Crystal  Symmetry  experiment  Method  ΔEf [eV/atom]
DyNbO4  I41/a  -  DFT (r2SCAN)  -3.48
Be4CdTe5  I-4  -  DFT (r2SCAN)  -0.46
NaHf2N3  Cmc21  -  DFT (r2SCAN)  -1.51
Ba2O4Si  P-3m1  Ba2O4Si (Pnma): formation enthalpy -2287.8 kJ/mol, or -3.3874 eV/atom (298 K)  DFT-PBE  -2.90